Calculated properties

Crystal, Symmetry, Functional, Result
Ag3VO4, Pmn2_1, r2SCAN meta-GGA, electron density of states mass 0.86 m_e; effective density of conduction states at 300 K 2e+19 per cm³; distance to the next conduction band 1.33 eV; hole mass 3.1 m_e; hole density of states mass 4.9 m_e; effective density of valence states at 300 K 2.7e+20 per cm³
Ca2PtAu3Sn4, P-4m2, r2SCAN meta-GGA, "electrons per atom (filled shells, Pt 5d) 9.2; band centre from the Fermi level (filled shells, Pt 5d) -3.18 eV; electrons per atom (filled shells, Au 5d) 9.7; band centre from the Fermi level (filled shells, Au 5d) -5.20 eV; electrons per atom (filled shells, Sn 5s) 1.6; band centre from the Fermi level (filled shells, Sn 5s) -7.60 eV"
K2GeTe5, I4/mcm, r2SCAN+rVV10, field gradient Vzz (Ge) -1.89 ×10²¹ V/m²; field gradient's asymmetry (Ge) 0.00; quadrupole coupling size (Ge) 8.98 MHz; highest NQR line (Ge) 1.50 MHz
LaRhIr2B, P4/mmm, r2SCAN meta-GGA, states at Fermi level with spin-orbit coupling 0.70 per eV per atom; cohesive energy with spin-orbit coupling 6.20 eV/atom
Mg6In5Sb, P2/m, r2SCAN meta-GGA, mean Bader charge (Mg) 1.43 e; mean Bader charge (In) -1.37 e; mean Bader charge (Sb) -1.76 e
Ba3Ca2Ge2N6, C2/c, r2SCAN meta-GGA, "electrons per atom (filled shells, Ba 5p) 5.9; band centre from the valence band top (filled shells, Ba 5p) -12.19 eV; electrons per atom (filled shells, Ge 4s) 1.0; band centre from the valence band top (filled shells, Ge 4s) -10.05 eV; electrons per atom (filled shells, Ge 4p) 1.3; band centre from the valence band top (filled shells, Ge 4p) -3.31 eV"
C9H20LiN3O2S, P-1, r2SCAN+rVV10, distance to the next valence band 0.11 eV
KCrVCl6, P-31c, r2SCAN+U+rVV10, nearest neighbours (Cr–Cl) 2.37 Å; nearest neighbours (V–Cl) 2.48 Å; nearest neighbours (K–Cl) 3.07 Å
Ac2SnI2, R-3m, r2SCAN+rVV10, electron density of states mass 1.8 m_e; effective density of conduction states at 300 K 5.8e+19 per cm³; distance to the next conduction band 1.57 eV; hole mass 1.6 m_e; hole density of states mass 3.8 m_e; effective density of valence states at 300 K 1.9e+20 per cm³
Eu3MgTa2O9, P-3m1, r2SCAN meta-GGA, "sizes of spin moments (with spin-orbit coupling, Eu) 6.79 μB; net spin moment (with spin-orbit coupling) 20.93 μB per formula unit"
ZrNi4, C2/m, r2SCAN meta-GGA, nearest neighbours (Ni–Ni) 2.34 Å; nearest neighbours (Zr–Ni) 2.71 Å
CaMgSi, P-62m, r2SCAN meta-GGA, bulk over shear modulus 1.14; longitudinal sound speed 7.17 km/s; transverse sound speed 4.56 km/s; mean sound speed 5.02 km/s; Debye temperature 528 K; minimum lattice thermal conductivity 1.1 W/(m K)
NaMg2TiF8, Cmmm, r2SCAN+U shifted to the HSE06 gap, refractive index at long wavelengths 1.42; electronic permittivity 2.03; refractive index at 589 nm 1.43; birefringence at long wavelengths 0.029; birefringence at 589 nm 0.030; Abbe number 83
ZrTa3N6, P21/m, r2SCAN meta-GGA, "electrons per atom (filled shells, Zr 4d) 2.1; band centre from the Fermi level (filled shells, Zr 4d) -4.61 eV; electrons per atom (filled shells, Ta 5d) 2.7; band centre from the Fermi level (filled shells, Ta 5d) -5.58 eV; electrons per atom (filled shells, N 2p) 4.1; band centre from the Fermi level (filled shells, N 2p) -4.83 eV"
HgCo(SeCN)4, I-4, r2SCAN meta-GGA, mean Bader basin volume (Hg) 25.8 Å³; mean Bader basin volume (Co) 11.7 Å³; mean Bader basin volume (C) 12.0 Å³; mean Bader basin volume (N) 20.7 Å³; mean Bader basin volume (Se) 34.7 Å³
Pb2(AsF6)(HF2)F2, P-1, r2SCAN+rVV10, "electrons per atom (filled shells, As 4p) 0.9; band centre from the valence band top (filled shells, As 4p) -6.36 eV; electrons per atom (filled shells, H 1s) 0.3; band centre from the valence band top (filled shells, H 1s) -6.45 eV; electrons per atom (filled shells, F 2p) 5.6; band centre from the valence band top (filled shells, F 2p) -3.09 eV"